DFT results

r²SCAN run on 2-MnP4 finished: vibrational free energy (50 K) = 64 meV/atom, vibrational free energy (100 K) = 63 meV/atom, vibrational free energy (200 K) = 57 meV/atom, vibrational free energy (298 K) = 43 meV/atom, vibrational free energy (600 K) = -35 meV/atom, vibrational free energy (1000 K) = -196 meV/atom
r²SCAN+rVV10 run on 1T-Nb2CS2 (P-3m1) finished: computed band gap = 0.00 eV [measured: Nb2CS2 (MXene): band gap 0 eV (a metal, no gap)]
r²SCAN run on V4Co5As5 (I-4) finished: strongest infrared line = 321 cm-1, strongest infrared line's intensity = 2945 km/mol, total infrared intensity = 11929 km/mol, highest polar longitudinal frequency = 380 cm-1
r²SCAN + SOC run on Cu2ZnSiSeS3 (Cm), mobile electrons finished: highest power factor over relaxation time (with a coefficient of at least 100 microvolt per K, 300 K) = 1.9 ×10¹⁰ W/(m K² s), highest power factor over relaxation time (with a coefficient of at least 100 microvolt per K, 600 K) = 7.6 ×10¹⁰ W/(m K² s)
r²SCAN run on NaBaSc(BO3)2 (R-3) finished: mean phonon frequency (Na) = 151 cm-1, mean phonon frequency (Ba) = 107 cm-1, mean phonon frequency (Sc) = 293 cm-1, mean phonon frequency (B) = 898 cm-1, mean phonon frequency (O) = 461 cm-1
r²SCAN run on Lu2WO6 (P2/c), evaluated at temperature T = 300 K finished: lattice thermal conductivity (a) = 4.9 W/(m K), lattice thermal conductivity (b) = 5.7 W/(m K), lattice thermal conductivity (c) = 4.9 W/(m K)
HSE06 + SOC run on Sr2ZnP2 (Cmc2_1), mobile electrons finished: Seebeck coefficient at 900 K (doping 1e+18 per cm³) = -589 μV/K, Seebeck coefficient at 900 K (doping 1e+19 per cm³) = -392 μV/K, Seebeck coefficient at 900 K (doping 1e+20 per cm³) = -207 μV/K, Seebeck coefficient at 900 K (doping 1e+21 per cm³) = -85 μV/K
r²SCAN run on perovskite KMgF3 (Pm-3m), evaluated at temperature T = 600 K finished: cubic forces at classical thermal displacements percent of harmonic = 24, four phonon percent of heat carrying phonons scattering = 30, tunnelling percent of conductivity = 16
r²SCAN run on Ba3Bi2O6 (P-1) finished: highest polar longitudinal frequency = 639 cm-1
r²SCAN+rVV10 run on HfZr2S6 (C2/m), at 300 K finished: frequency below which heat is carried (50%) = 40 cm-1, frequency below which heat is carried (90%) = 131 cm-1
r²SCAN run on Tb3SbO7 (Cmcm) finished: electronic permittivity = 3.99, ionic permittivity = 26.6, refractive index = 2.00, birefringence = 0.008, reflectance below the gap = 0.111, electronic polarisability = 17.5 Å³ per formula unit
HSE06 + SOC run on hexagonal WO3 (P6_3/mcm), holes in the valence band finished: highest power factor over relaxation time (300 K) = 25 ×10¹⁰ W/(m K² s), highest power factor over relaxation time (600 K) = 49 ×10¹⁰ W/(m K² s), highest power factor over relaxation time (900 K) = 63 ×10¹⁰ W/(m K² s)
r²SCAN+U run on Cs2MnV2O6Br2 (Cmm2) finished: highest mode slope = -1.9 cm-1/GPa, highest mode Gruneisen parameter = -0.03, bulk modulus = 18 GPa
r²SCAN run on BaCu2Se2 (Pnma) finished: band gap's slope at 300 K (by thermal expansion) = -0.18 meV/K, band gap's zero point shift (by thermal expansion) = -15 meV, band gap's shift at 300 K (by thermal expansion) = -55 meV
r²SCAN run on Y3BiO6 (R-3) finished: highest phonon frequency = 599 cm-1, highest longitudinal phonon frequency at gamma = 595 cm-1
r²SCAN run on Ca3AlAs3 (Pnma) (remark: without LO-TO splitting) finished: highest zone-center phonon = 352 cm-1
r²SCAN+rVV10 run on NiMnS4 (C2/m), at 600 K finished: cubic forces at classical thermal displacements percent of harmonic = 24, four phonon percent of heat carrying phonons scattering = 11, tunnelling percent of conductivity = 1
r²SCAN run on Zr5AgSb3 (P6_3/mcm) finished: thermal pressure at 300 K (a) = 3.2 MPa/K, thermal pressure at 300 K (b) = 3.2 MPa/K, thermal pressure at 300 K (c) = 4.0 MPa/K
PBEsol+U run on Eu5Ru2O12 (C2/m) finished: electronic permittivity = 7.38, refractive index = 2.72, birefringence = 1.194, reflectance below the gap = 0.213, electronic polarisability = 42.0 Å³ per formula unit, highest polar longitudinal frequency = 702 cm-1
r²SCAN + SOC run on CuZnGaSe3 (Cm), holes in the valence band (remark: The undoped crystal's own electrons and holes change the coefficient by 10 μV/K or more up to 10¹⁸ per cm³ at 600 K and up to 10¹⁹ at 900 K, and the second set's often at heavier doping and lower temperature too. Those values, of which some even have their sign reversed, hang on the gap, and on giving electrons and holes the same relaxation time. r2SCAN usually makes a gap too narrow. HSE06 gives these bands a gap of 1.17 eV) finished: Seebeck coefficient at 900 K (doping 1e+18 per cm³) = -123 μV/K, Seebeck coefficient at 900 K (doping 1e+19 per cm³) = 252 μV/K, Seebeck coefficient at 900 K (doping 1e+20 per cm³) = 271 μV/K, Seebeck coefficient at 900 K (doping 1e+21 per cm³) = 99 μV/K
r²SCAN run on CuSeO4 (P2_1/m), evaluated at temperature T = 600 K finished: frequency below which heat is carried (50%) = 65 cm-1, frequency below which heat is carried (90%) = 272 cm-1
r²SCAN run on Ba2PbO3 (P-1) finished: rms displacement at 298 K (O, a) = 0.138 Å, rms displacement at 298 K (O, b) = 0.124 Å, rms displacement at 298 K (O, c) = 0.125 Å
r²SCAN + SOC run on Ag2Sc2HfS6 (P-31m), holes in the valence band (remark: The undoped crystal's own electrons and holes change the coefficient by 10 μV/K or more up to 10¹⁸ per cm³ at 900 K, and the second set's often at heavier doping and lower temperature too. Those values hang on the gap, and on giving electrons and holes the same relaxation time. r2SCAN usually makes a gap too narrow. HSE06 gives these bands a gap of 1.82 eV) finished: Seebeck coefficient at 300 K (doping 1e+18 per cm³) = 628 μV/K, Seebeck coefficient at 300 K (doping 1e+19 per cm³) = 430 μV/K, Seebeck coefficient at 300 K (doping 1e+20 per cm³) = 238 μV/K, Seebeck coefficient at 300 K (doping 1e+21 per cm³) = 63 μV/K
r²SCAN run on AgTiTeO6 (C2/c) (remark: without LO-TO splitting) finished: highest zone-center phonon = 706 cm-1